r²SCAN-D4//PBE0-D3(BJ) gives the gas-phase reaction Ti(CH3)2Cp2 → Ti(CH3)Cp2 + CH3 a reaction enthalpy at 298 K of 171.1 kJ/mol.
PW6B95-D3(BJ)//ωB97X-D3(BJ) gives the gas-phase reaction Zr(N(CH3)2)4 + cyclo[CH2SiH2CH2SiH2] → Zr(CH2SiH2CH2SiH2N(CH3)2)(N(CH3)2)3 (second reactant: a molecular model of a carbosilane ring of two Si; surface modeled: a low-k organosilicate) (remark: not checked against measurements; the new group bends back onto the metal, which a surface may not allow) a reaction enthalpy at 298 K of -81.4 kJ/mol.
ωB97M-V//PBE0-D3(BJ) predicts that the gas-phase reaction SnH3(OiPr) → SnH2 + iPrOH (remark: not checked against measurements) has a reaction enthalpy at 298 K of 92.3 kJ/mol, a Gibbs energy of reaction at 298 K and 1 bar of 46 kJ/mol, a Gibbs energy of reaction at 500 K and 1 bar of 14 kJ/mol and a Gibbs energy of reaction at 700 K and 1 bar of -18 kJ/mol.
ωB97M-V//ωB97X-D3(BJ) predicts that the gas-phase reaction HfCl4 + cyclo[OSiH2OSiH2OSiH2] → Hf(OSiH2OSiH2OSiH2Cl)Cl3 (second reactant: a molecular model of a siloxane ring of three Si; surface modeled: silica) (remark: not checked against measurements; the new group bends back onto the metal, which a surface may not allow) has a reaction enthalpy at 298 K of -34.5 kJ/mol, a Gibbs energy of reaction at 100 °C and 1 bar of 21.9 kJ/mol, a Gibbs energy of reaction at 200 °C and 1 bar of 37.5 kJ/mol, a Gibbs energy of reaction at 300 °C and 1 bar of 52.8 kJ/mol and a Gibbs energy of reaction at 400 °C and 1 bar of 68.0 kJ/mol.
PW6B95-D3(BJ)//ωB97X-D3(BJ) predicts that the gas-phase reaction Hf(MeCp)2(CH3)2 + SiH3OH → Hf(OSiH3)(MeCp)2(CH3) + CH4 (second reactant: a molecular model of a lone silanol, in its smallest model; surface modeled: silica) (remark: not checked against measurements) has a reaction enthalpy at 298 K of -199.8 kJ/mol.
r²SCAN-D4//ωB97X-D3(BJ) predicts that the gas-phase reaction HF + Si(NH2)(OSiH3)3 → NH3 + SiF(OSiH3)3 (second reactant: a molecular model of an amino group on oxide; surface modeled: silicon oxynitride) (remark: not checked against measurements) has a reaction enthalpy at 298 K of -86.1 kJ/mol.
ωB97M-V//ωB97X-D3(BJ) gives vapor-phase CH3OH addition to MoO2I2 producing MoO(CH3O)(OH)I2 (remark: not checked against measurements) a reaction enthalpy at 298 K of -32.9 kJ/mol, a Gibbs energy of reaction at 100 °C and 1 bar of 29.3 kJ/mol, a Gibbs energy of reaction at 200 °C and 1 bar of 46.1 kJ/mol, a Gibbs energy of reaction at 300 °C and 1 bar of 62.6 kJ/mol and a Gibbs energy of reaction at 400 °C and 1 bar of 78.9 kJ/mol.
PW6B95-D3(BJ)//ωB97X-D3(BJ) predicts that the gas-phase reaction HfCpCl3 + Si(OOH)(OSiH3)3 → Hf(OOSi(OSiH3)3)CpCl2 + HCl (second reactant: a molecular model of a hydroperoxide; surface modeled: silica) (remark: not checked against measurements; the new group bends back onto the metal, which a surface may not allow) has a reaction enthalpy at 298 K of -24.5 kJ/mol.
rev-vdW-DF2//PBE0-D3(BJ) gives the gas-phase reaction CH3CH2CH2CH2CH3 → CH3CH2CH2CH2 + CH3 (remark: not checked against measurements) a reaction enthalpy at 298 K of 366.4 kJ/mol.
ωB97M(2)//PBE0-D3(BJ) gives the gas-phase reaction HfI4 + HF → HfFI3 + HI a reaction enthalpy at 298 K of -26.5 kJ/mol.
PBE0-D3(BJ)//ωB97X-D3(BJ) predicts that the gas-phase protolysis ZnCl2 + HN(CH3)2 → Zn(N(CH3)2)Cl + HCl has a reaction enthalpy at 298 K of 114.3 kJ/mol.
PBE0-D3(BJ)//ωB97X-D3(BJ) gives the gas-phase protolysis RhH(CO)4 + CH3OH → Rh(CH3O)(CO)4 + H2 (remark: the same calculation in ωB97M-V missed its lab check on transition metals' reaction enthalpies) a reaction enthalpy at 298 K of 109.9 kJ/mol.